Calculated properties

Q: What does r2SCAN give for an O atom (bonded to 1 In, 1 Ga and 2 Zn; 3.06 Å from the defect) at interstitial H (charge +1; as a hydroxyl; nearest metals Ga at 2.5 Å, Zn at 2.7 Å, Zn at 2.7 Å, In at 2.8 Å and Zn at 2.8 Å) in a-InGaZnO4 (cooling rate 3 K/ps) (remark: such values missed their lab check; a learned potential made the glass)?
A: The C_Q(¹⁷O) is -2.91 MHz and the η_Q is 0.73.

Q: What does PBEsol give for wurtzite AlN with Ca on 4.17% of the cation sites and O on 4.17% of the anion sites (stress-free, one quasi-random Al46Ca2N46O2 cell) (remark: the same calculation in r2SCAN+rVV10 missed its lab check)?
A: The kt² is 8.9 %.

Task: estimate the DD-PBE0 on HSE06 geometries result for a complex of a C-on-Si antisite defect and a Si-site vacancy in 4H-SiC [P63mc] (4H polytype, charge -2, spin 1, on the hexagonal site of Si and the quasi-cubic site of Si, about C1 symmetry, nucleus: Si with 4 C at 1.82 to 1.91 Å, 3.78 Å from the atom with the most spin) (remark: the isotropic part lacks core polarization).
Answer: ²⁹Si isotropic hyperfine coupling constant 13.1 MHz and axial spin-dipolar term b of the ²⁹Si A-tensor (A∥ = a_iso + 2b) 0.31 MHz

Task: estimate the HSE06 ΔSCF on r2SCAN geometries result for a Ga atom (neighbours O at 1.87, 1.90, 1.92 and 2.02 Å; H at 1.67 Å; nearest metal Zn at 2.92 Å; 1.68 Å from the defect) at an O vacancy holding one H (charge +1; as H on metal; the missing O was bonded to 3 In and 1 Ga; nearest metals Ga at 1.7 Å, In at 2.3 Å, In at 2.6 Å, In at 2.7 Å and In at 3.3 Å) in amorphous In-Ga-Zn oxide (In:Ga:Zn = 3:1:1) (remark: not checked against measurements; a learned potential made the glass; without the cell's charged background, about 0.2 eV higher per unit of positive charge).
Answer: Ga 2p core-level shift (CLS) from the mean Ga binding energy in the pristine film -0.07 eV

Q: What does BEEF-vdW on rescaled rev-vdW-DF2 geometries give for C absorbed interstitially just under the Si-terminated (111) surface of TiSi2 (C54) (axes a < b < c, 1.5 C atoms/nm², most stable site 2.15 to 4.3 Å deep) (remark: the same calculation in rev-vdW-DF2 missed its lab check on pure metals; the clean surface is partly reconstructed)?
A: The absorption energy (C referenced to gas-phase CH4 − 2 H2, negative = exothermic) is 3.11 eV.

Q: What does PBEsol on rescaled r2SCAN geometries give for a free-standing (001) slab, 0.35 nm thick, of Ni2Si [Pnma] (6 atomic layers, both faces Ni-terminated and cut 0.64 Å above the next Si layer)?
A: The N(E_F) is 0.532 states/(eV atom).

Q: What does ωB97M-V//r2SCAN+rVV10 give for a full inhibitor layer of octylphosphonic acid (bound by OctPO3H2 → OctPO3H2*) on a-Al2O3 with a surface OH coverage of 7.2 per nm² (1.11 nm² cell, 4.5 molecules per nm²) (remark: r2SCAN+rVV10 missed its lab check on layers' densities and losses; one patch of a glass that a learned potential made; some protons have moved; the slab has a lower form)?
A: The mean ΔE_rxn per molecule is -2.35 eV and the reaction energy for re-adsorption of the most weakly bound molecule is -2.16 eV.

Q: What does PBEsol give for the band of the antisymmetric B-H stretch of BH2 bonded to Ge and Si (one mode per cell) at the reacting site after the step BH3(g) + H* → BH2* + H2(g) (at a surface Ge atom next to Si) on H/Si(001)-(2×1) (2.4 nm² cell) (remark: the product may have lower forms)?
A: The harmonic normal-mode frequency is 2584 cm^-1.

Task: estimate the rev-vdW-DF2 result for the reaction AlH(N(CH3)2)2* → AlH(N(CH3)2)* + N(CH3)2* on Al/Ni-terminated NiAl(110) (remark: this method missed its lab check).
Answer: activation energy from the adsorbed reactant 1.18 eV and transition-state energy referenced to the vapor-phase reactant -1.49 eV

Task: estimate the optB88-vdW//rev-vdW-DF2 result for C/Mo(111) adlayer system with atomic C (1.2 nm² cell) (remark: lies above a mixture of thinner and denser layers in rev-vdW-DF2).
Answer: ΔE_f per adsorbate at 3.3 nm^-2 vs. CH4(g) and H2(g), mean 1.17 eV

Q: What does PBEsol give for off-center substitutional Cl at the Ni site in Al3Ni [Pnma] (remark: not checked against measurements)?
A: The relative formation energy of Cl (most stable site = 0) under extreme Al-rich conditions, at which a native defect forms at no energy cost is 0.00 eV, the relative formation energy of Cl (most stable site = 0) under extreme Ni-rich conditions, at which a native defect forms at no energy cost is 1.71 eV and the formation energy above that of the most favorable Cl site, for chemical potentials at the middle of their allowed range is 0.48 eV.

Task: estimate the r2SCAN-D4//ωB97X-D3(BJ) result for the gas-phase dissociative electron attachment e⁻ + Mo(NtBu)(NH2)2 → Mo(NtBu)(NH2)⁻ + NH2 (remark: not checked against measurements; a ground state's spin is unsure).
Answer: reaction threshold energy from thermochemistry at 0 K 2.68 eV

Task: estimate the r2SCAN+rVV10 result for single Rh atom on suspended single-layer 1T-HfSe2 with one V_Se in the top face (where it lands from below) (remark: this method missed its lab check).
Answer: vertical displacement from the sheet midplane, upward positive -1.22 Å

Task: estimate the PBEsol + transition-state theory with r2SCAN vibrations result for Mo_Al–V_Al defect complex in Al8Mo3 [C2/m] (cell with β = 101°) (remark: the same calculation in r2SCAN missed its lab check on diffusion in compounds; a lower path may exist; the path runs obliquely to this direction).
Answer: lg D of the migrating defect in the [001] direction (c axis), D in cm² s⁻¹, 300 °C -21.4

Task: estimate the scalar-relativistic LDA result for the Mn–Ag pair (neutral atoms, isolated) (lowest electronic state found, relative to the separate atoms) (remark: not checked against measurements).
Answer: pair potential V(r) at r = 2 Å -0.463 eV, pair potential V(r) at r = 2.2 Å -1.414 eV and pair potential V(r) at r = 2.4 Å -1.670 eV

Task: estimate the rev-vdW-DF2 result for a 0°-aligned BN bilayer undergoing interlayer slip from Ab-Bc to Ab-Ca stacking (under a vertical pressure of 1 GPa, sites lettered from the bottom, anions in capitals) (remark: not checked against measurements; sensitive to the choice of valence shells).
Answer: barrier to relative in-plane translation of the layers 5.46 meV per unit cell, area-normalised energy barrier to interlayer sliding 1.002 meV Å⁻² and maximum interlayer shear stress 344 MPa

Task: estimate the rev-vdW-DF2//r2SCAN+rVV10 result for the reaction Ba* + 2 F* → Ba vacancy + BaF2(g) at a top Ba atom (originally bonded to 7 F) on BaF2(111) (1.48 nm² cell) (remark: not checked against measurements).
Answer: energy required for desorption of the etch product 5.50 eV

Q: What does r2SCAN+rVV10 give for the reaction Ru(tmm)(CO)3 → Ru(tmm)(CO)2* + CO* (Ru(tmm)(CO)3 = tricarbonyl(trimethylenemethane)ruthenium) at a full inhibitor layer of acetylacetone (enol) (bound by Hacac → C5H7O2* + ½ H2; 2.7 per nm²) on bare Co(0001) slab (1.47 nm² cell) (remark: not checked against measurements; from a constrained structure, not a true saddle; the inhibitors move aside, over an unknown barrier)?
A: The ΔE_TS (vs. separated reactants) is 1.31 eV, the activation barrier relative to the adsorbed state is 1.85 eV and the E_TS(inhibited) − E_TS(uninhibited), each at its best site is 3.99 eV.

Task: estimate the rev-vdW-DF2//r2SCAN+rVV10 result for dicarbonyl(methylcyclopentadienyl)(nitrosyl)molybdenum adsorbed on a full inhibitor layer of butanethiol (bound by BuSH → C4H9* + S* + ½ H2; 2.7 per nm²), less one molecule per cell, on bare W(110) slab (1.48 nm² cell) (remark: not checked against measurements).
Answer: molecular ΔE_ads (negative for binding) -0.88 eV

Q: What does rev-vdW-DF2//r2SCAN+rVV10 give for the reaction O-H* + Hf(OiPr)4 → O-Hf(OiPr)3* + iPrOH (first ligand exchange) on hydroxylated monoclinic HfO2(-111) with 2.3 terminal and 2.3 bridging OH/nm² (1.31 nm² cell) (remark: not checked against measurements)?
A: The precursor-state adsorption energy before reaction (negative = bound) is -3.37 eV, the energy change on going from the separated reactants to the separated products is -2.68 eV, the reaction energy from separated reactants to adsorbed products, before desorption is -2.84 eV and the energy of desorption of the gaseous product is 0.16 eV.

Q: What does HSE06 ΔSCF give for a C atom (bonded to 3 Si at 1.78 to 1.79 Å; 0.0 Å from the defect's centre; 0.8 Å into the 4H-SiC from the interface at the C face (000-1) of 4H-SiC) at a C dangling bond (backed by three Si) (charge -1; 0.8 Å into the 4H-SiC from the interface at the C face (000-1) of 4H-SiC) in a stack of model 2 of SiO2 on polar 4H-SiC surfaces (remark: atoms' shifts narrowly missed their lab check; one small model of the interface)?
A: The defect-induced shift in the C 1s binding energy of the same atom is -2.45 eV.

Task: estimate the harmonic transition-state theory on rev-vdW-DF2 result for the reaction CH2CCHCH* → C2H2* + CH2C* on Ir(111) (remark: this method missed its lab check on barriers).
Answer: base-10 logarithm of the forward reaction rate constant in s⁻¹ at 200 °C 2.8, base-10 logarithm of the forward reaction rate constant in s⁻¹ at 300 °C 4.7, base-10 logarithm of the forward reaction rate constant in s⁻¹ at 400 °C 6.0 and log10 of the backward rate constant in site⁻¹ s⁻¹ at 300 °C and unit coverages 1.7

Q: What does HISS give for interstitial oxygen in amorphous indium gallium zinc oxide (In:Ga:Zn = 4:2:3) (at a site where it rests at charge 0 as a peroxide ion, with O bonded to Zn at 1.91 Å, Zn at 2.05 Å, and O bonded to In at 2.13 Å, In at 2.28 Å, In at 2.52 Å) (remark: a learned potential made the glass; not checked against measurements, and a related check on crystals missed; a single hole may be bound too weakly; one site in one model)?
A: The effective U of the defect is -1.90 eV.

Q: What does PW6B95-D3(BJ)//ωB97X-D3(BJ) give for the reactant complex of the gas-phase abstraction Pt(MeCp)(CH3)3 + NH2 → Pt(MeCp)(CH2)(CH3)2 + NH3 (doublet) (remark: not checked against measurements)?
A: The ΔH(298 K) relative to separated reactants is -11.2 kJ/mol.